a-In–Ga–Zn–O with cation ratio In:Ga:Zn = 2:3:1, O atom (bonded to 2 In and 1 Ga; 3.24 Å from the defect) at an O vacancy holding one H (charge +1; as H on metal; the missing O was bonded to 2 In and 1 Ga; nearest metals Ga at 1.7 Å, In at 2.1 Å, In at 3.3 Å, In at 3.5 Å and Ga at 3.6 Å) by r2SCAN (remark: not checked against measurements; a learned potential made the glass; without the cell's charged background, about 0.2 eV higher per unit of positive charge; with the core hole its sign may differ) => initial-state O 1s binding-energy shift (relative to its element's mean in the defect-free film) -0.20 eV, initial-state O 1s binding-energy shift (relative to the same atom without the defect) 0.06 eV
reaction Ru(PhEt)* → Ru(cyclo[C(CHCH3)CHCHCHCHCH])* + H* on Ru(0001), PhEt: ethylbenzene by harmonic transition-state theory on RPBE//rev-vdW-DF2 => log10 of the forward rate constant in s⁻¹ (200 °C) 2.2, log10 of the forward rate constant in s⁻¹ (300 °C) 4.0, log10 of the forward rate constant in s⁻¹ (400 °C) 5.3, log10 of the backward rate constant in s⁻¹ (300 °C, per site at unit coverages) 7.1
one N atom replacing one O atom in a-Ga₂O₃, at an O site originally bonded to Ga at 1.85 Å, Ga at 1.85 Å, Ga at 1.96 Å, Fermi level at the conduction band minimum, against ½N2 and ½O2 by DD-PBE0 (remark: a learned potential made the glass; not checked against measurements, and a related check on crystals missed; one site in one model) => formation energy (charge +1) 7.22 eV, formation energy (charge -1) 3.33 eV
t-Hf₀.₅Zr₀.₅O₂:Gd (P42/nmc) with 6.25% Gd on the cation sublattice and 1.56% charge-compensating V_O on the O sublattice, clamped to the polar phase's (111) plane at 0% biaxial strain, in its own lowest orientation, one quasi-random Hf15Zr15Gd2O63 cell by r2SCAN+rVV10 (remark: the tetragonal cell is distorted, and is tetragonal only on average) => mean Born effective charge of Gd 4.02 e, mean Born effective charge of Hf 5.25 e, mean Born effective charge of Zr 5.37 e, mean Born effective charge of O -2.66 e
organosilicate glass (SiCOH) with CH3/Si = 1 (Si₂₂C₂₂O₃₃H₆₆ model), reaction Si-CH3 + H2 → Si-H + CH4 of one molecule with one Si-CH3 bond, at one 1.84 Å bond picked as typical, with the attacked Si bonded to 3 O and 1 C, and the leaving C to 3 H and 1 Si at angles of 110°, 111° and 113° to the bond by rev-vdW-DF2 on r2SCAN+rVV10 geometries (remark: barely checked against measurements; the glass is a bond-switching model; other bonds change too; probably about 0.2 eV too low, to judge by coupled cluster on molecules) => transition-state energy (relative to the free gas and the empty glass) 3.10 eV, activation barrier (from the molecule's lowest state beside the bond) 3.09 eV
atomic Cl adsorbed on Si(111), with one CH3 on each top Si atom, coverage 0.87 per nm² by r2SCAN+rVV10 (remark: not checked against measurements; the gap nearly closes, so it's sensitive to the cell and method) => adsorption energy (negative if bound) -1.05 eV, adsorption energy (against half a free Cl2 molecule) 0.26 eV
a-In–Ga–Zn–O with cation ratio In:Ga:Zn = 2:2:1, O atom (bonded to 3 In; 3.00 Å from the defect) (the lower in shift of 2 such) at interstitial H (charge -1; as H on metal; nearest metals In at 1.8 Å, Ga at 2.7 Å, In at 2.9 Å, Ga at 3.3 Å and Ga at 3.7 Å) by r2SCAN (remark: not checked against measurements; a learned potential made the glass; usually not the lowest form at this charge; includes a lasting rearrangement of the glass; without the cell's charged background, about 0.2 eV higher per unit of positive charge; with the core hole its sign may differ) => initial-state O 1s binding-energy shift (relative to its element's mean in the defect-free film) -0.49 eV, initial-state O 1s binding-energy shift (relative to the same atom without the defect) -0.05 eV
clean tungsten (110) surface, ordered monolayer of the carboxylic acid C13H26O2 (R-COOH → RCOO* + ½ H2, R = dodecyl) by optB88-vdW on rev-vdW-DF2 geometries (remark: not checked against measurements; a small difference, which magnifies errors; at one density or more, a carboxylate has bent over, and binds through its carbon too; at one density or more, a packing with broken molecules is lower, so the layer may not last) => reaction energy per added molecule (on going from 3.54 to 4.04 per nm², negative if favourable) -3.0 eV